First-principles data

F on O's site next to Ge on La's site in hexagonal La2O3 (space group P-3m1) (charge -1, spin 1/2, on the O site with 4 La at a mean 2.39 Å, about C1 symmetry, nucleus: F with 3 La at 2.45 to 2.50 Å and 2 O at 2.79 to 2.80 Å, part of the defect, 3.21 Å from the atom with the most spin) was studied in HSE (remark: this charge is never the stable one; in a test radical the isotropic part was over 25% off the all-electron value), where its ¹⁹F principal hyperfine coupling constant (smallest in magnitude) equals 10.0 MHz, its intermediate-magnitude principal value of the ¹⁹F hyperfine tensor equals 10.5 MHz, its largest-magnitude principal value of the ¹⁹F hyperfine tensor equals 21.8 MHz and its core-polarization contribution to the isotropic ¹⁹F hyperfine constant equals -1.57 MHz.
Within HSE, the F-P pair (FO–PSi) in zircon-type ZrSiO4 (charge -1, spin 1/2, about C1 symmetry, nucleus: F with 2 Zr at 2.10 to 2.18 Å, 3 O at 2.32 to 2.40 Å and 1 P at 2.40 Å, part of the defect, 2.18 Å from the atom with the most spin) (remark: this charge is never the stable one; in a test radical the isotropic part was over 25% off the all-electron value) is found to have a ¹⁹F principal hyperfine coupling constant (smallest in magnitude) of -20.2 MHz, an intermediate-magnitude principal value of the ¹⁹F hyperfine tensor of -25.3 MHz, a largest-magnitude principal value of the ¹⁹F hyperfine tensor of 86.9 MHz and a core-polarization contribution to the isotropic ¹⁹F hyperfine constant of -15.4 MHz.